DFT results

We ran r²SCAN+rVV10 on TiMo3Se8 (No. 25) and found that its density of states within about 0.4 eV of the Fermi level is 0.323 states/eV per atom.
We ran OFR2 on L12 AgCu3 and found that its density of states within about 0.4 eV of the Fermi level is 0.309 states/eV per atom.